DFT results

Q: What does LDA give for Ga2Pd [I4/mcm]?
A: The density of states within about 0.4 eV of the Fermi level is 0.395 states/eV per atom.

Q: What does r²SCAN give for AlIn2Pd9 [Immm] (+0.8% biaxial strain in the (001) plane)?
A: The density of states within about 0.4 eV of the Fermi level is 0.467 states/eV per atom, the energy relative to the unstrained cell is 1.069 meV/atom and the mean in-plane stress, positive in tension is 1.262 GPa.

Q: What does BEEF-vdW give for HfTe3 [P21/m]?
A: The density of states within about 0.4 eV of the Fermi level is 0.320 states/eV per atom.

Q: What does r²SCAN give for Ru3Ta2 [Fmmm]?
A: The density of states within about 0.4 eV of the Fermi level is 0.604 states/eV per atom.

Q: What does LDA give for ordered TaWSe3Te0.5S0.5 [Cm]?
A: The density of states within about 0.4 eV of the Fermi level is 0.490 states/eV per atom.

Q: What does HSE give for ordered SnS0.5Te1.5 [P-3m1] (on the lattice of Mo2STe3)?
A: The density of states within about 0.4 eV of the Fermi level is 0.506 states/eV per atom.

Q: What does HSE give for BiSb3Sc4Se4 [I4mm]?
A: The density of states within about 0.4 eV of the Fermi level is 0.364 states/eV per atom.

Task: estimate the HSE result for CoNiTe4 [P2/m].
Answer: density of states within about 0.4 eV of the Fermi level 0.276 states/eV per atom

Task: estimate the HSE03 result for CHf2N2Ti6Zr [Cm].
Answer: density of states within about 0.4 eV of the Fermi level 0.495 states/eV per atom and energy of mixing from Zr3Ti6CN2 and Hf3Ti6CN2 in the C2/m structure 1.037 meV/atom

Task: estimate the GGA-PBEsol result for AgAl6Co4Rh [I4/mmm].
Answer: density of states within about 0.4 eV of the Fermi level 0.443 states/eV per atom, shear modulus (Hill average) 97.42 GPa, Young's modulus (Hill average) 247.8 GPa, highest zone-centre vibration of the computed cell 386.9 cm⁻¹, energy of mixing from RhCo2Al3 and AgCo2Al3 in the P4/mmm structure 23.82 meV/atom and Poisson's ratio (Hill average) 0.272

Q: What does r²SCAN give for ordered Ta0.5Nb0.5B2 [Pmma] (2 + 2 superlattice)?
A: The density of states within about 0.4 eV of the Fermi level is 0.309 states/eV per atom.

Q: What does HSE give for HfN3TiW [P-3m1]?
A: The density of states within about 0.4 eV of the Fermi level is 0.362 states/eV per atom.

Task: estimate the HSE result for ordered Sr2Mg0.5Zn0.5AlIn2 [P1].
Answer: density of states within about 0.4 eV of the Fermi level 0.337 states/eV per atom and energy of mixing from Sr2MgAlIn2 and Sr2ZnAlIn2 in the Cm structure 2.628 meV/atom

Q: What does WC give for AlAsGa2N2 [P3m1] (on the lattice of Ga2AlN2P)?
A: The density of states within about 0.4 eV of the Fermi level is 0.123 states/eV per atom.

Q: What does HSE give for Au2SbTe [Cm]?
A: The density of states within about 0.4 eV of the Fermi level is 0.364 states/eV per atom.

Task: estimate the GGA-PBEsol result for ZrFeCo4 [F-43m].
Answer: density of states within about 0.4 eV of the Fermi level 1.211 states/eV per atom, spin polarisation near the Fermi level -61.51 %, shear modulus (Hill average) 85.32 GPa, Young's modulus (Hill average) 224.5 GPa, elastic constant C11 304.3 GPa and elastic constant C12 152.8 GPa